(001) monoclinic Al3Pt2Sr2 surface (C2/m), 19.4 Å film by HISS (remark: doubtful: it includes the strain energy of another functional's geometry) -> surface energy γ 1.06 J/m2
(001) orthorhombic Mo6Nb5Ti surface (Immm), 13.5 Å film by PBEsol -> surface energy γ 2.77 J/m2
(110) orthorhombic Ni5Pt2Mn3 surface (Pmmm), 8.4 Å film by PBEsol -> surface energy γ 2.06 J/m2
monoclinic lead hafnium oxide (PbHfO3) (C2/m), (110) face, 3.7 Å film by PBEsol -> surface energy γ 0.47 J/m2
(100) monoclinic BiScS3 surface (P21/m), 12.2 Å film by PBEsol -> surface energy γ 0.55 J/m2
(10-11) rhombohedral Cu3Ag2 surface (R-3m), 9.4 Å film by HSE06 (remark: doubtful: it includes the strain energy of another functional's geometry) -> surface energy γ 0.97 J/m2
(101) tetragonal Rh3Si surface (I4/mcm), 4.3 Å film by HSE06 (remark: doubtful: it includes the strain energy of another functional's geometry) -> surface energy γ 2.14 J/m2
Pd6CuAl2 (Fmmm), (001) surface, 6.1 Å film by PBEsol -> surface energy γ 1.81 J/m2
CeOsSi3 (I4mm), (100) surface, 6.2 Å film by r2SCAN+rVV10 (remark: doubtful: it includes the strain energy of another functional's geometry) -> surface energy γ 1.79 J/m2
(001) tetragonal NiPd2RuGe2 surface (P42/nmc), 6.4 Å film by PBEsol -> surface energy γ 1.40 J/m2
FePt5Zn4 (P4/mmm), (110) surface, 7.9 Å film by optB88-vdW (remark: doubtful: it includes the strain energy of another functional's geometry) -> surface energy γ 2.10 J/m2
(110) tetragonal InFeTi2 surface (P4/mmm), 8.2 Å film by PBEsol -> surface energy γ 1.67 J/m2
monoclinic scandium orthoaluminate (ScAlO3) (P21/m), (010) face, 9.7 Å film by PBEsol -> surface energy γ 1.55 J/m2
Ba2NiP (R3m), (11-20) surface, 6.1 Å film by mBEEF (remark: doubtful: it includes the strain energy of another functional's geometry) -> surface energy γ 0.39 J/m2
(11-20) rhombohedral WNb2TaC4 surface (R3m), 7.8 Å film by HSE06 (remark: doubtful: it includes the strain energy of another functional's geometry) -> surface energy γ 3.18 J/m2
(110) orthorhombic Hf3MgN surface (Cmcm), 9.4 Å film by r2SCAN -> surface energy γ 2.21 J/m2
(11-20) rhombohedral Sc2AsS surface (R-3m), 13.1 Å film by PBEsol -> surface energy γ 1.33 J/m2
(010) orthorhombic NbHf3CN2 surface (Imm2), 6.8 Å film by GAM (remark: doubtful: it includes the strain energy of another functional's geometry) -> surface energy γ 1.27 J/m2
(101) tetragonal TiHf2Ge2 surface (P4/mbm), 9.8 Å film by SevenNet-l3i5 (machine-learned potential) -> surface energy γ 1.84 J/m2
(001) orthorhombic La3GeS2 surface (Immm), 18.8 Å film by LDA (remark: doubtful: it includes the strain energy of another functional's geometry) -> surface energy γ 0.98 J/m2
(010) monoclinic SnGaAu3 surface (P21/m), 6.3 Å film by HSE06 (remark: doubtful: it includes the strain energy of another functional's geometry) -> surface energy γ 0.70 J/m2
(010) monoclinic PdYGe2 surface (P21/m), 8.5 Å film by PBEsol -> surface energy γ 1.03 J/m2
(100) monoclinic Nb8TaTi2 surface (C2/m), 11.6 Å film by r2SCAN+D3(BJ)-ATM -> surface energy γ 2.60 J/m2
(100) tetragonal NbNaK2O4 surface (I-4), 8.6 Å film by HSE12s (remark: doubtful: it includes the strain energy of another functional's geometry) -> surface energy γ 0.43 J/m2
(11-20) trigonal Ir2Fe surface (P-3m1), 5.3 Å film by r2SCAN -> surface energy γ 2.87 J/m2
(110) tetragonal Ni4CoSc5 surface (P4/mmm), 4.4 Å film by r2SCAN (remark: doubtful: it includes the strain energy of another functional's geometry) -> surface energy γ 1.45 J/m2
tetragonal dilithium oxide (Li2O) (P42/mnm), (101) face, 10.0 Å film by PBEsol -> surface energy γ 0.87 J/m2
Hf2Co4Ga3 (C2/m), (010) surface, 8.6 Å film by r2SCAN (remark: doubtful: it includes the strain energy of another functional's geometry) -> surface energy γ 1.76 J/m2
(100) tetragonal MnRbSe2 surface (I-4m2), 5.9 Å film by r2SCAN -> surface energy γ 0.47 J/m2
(11-20) trigonal VTi3C2Sb2 surface (P3m1), 8.0 Å film by TM (remark: doubtful: it includes the strain energy of another functional's geometry) -> surface energy γ 2.14 J/m2
(101) tetragonal TaMgN2 surface (I41/amd), 7.7 Å film by HSE06 (remark: doubtful: it includes the strain energy of another functional's geometry) -> surface energy γ 2.31 J/m2
(11-20) hexagonal BiInTi4N2 surface (P-6m2), 8.0 Å film by N12 (remark: doubtful: it includes the strain energy of another functional's geometry) -> surface energy γ 1.53 J/m2